First-principles data

formula & case & method & remark & d(Br_ads–Al_surf), shortest [angstrom] & Br–H bond length in the adsorbate [angstrom] \\
\hline
HBr on the Al-terminated (110) surface of γ-TiAl bearing 7.3 Br atoms per nm² & slab area 1.37 × 10⁻¹⁴ cm² per cell & rev-vdW-DF2 & the surface itself rearranges; an adsorbed state may be short-lived; the layer has a lower arrangement that the search missed; may include a further rebuilding of the surface & 2.67 & 1.54 \\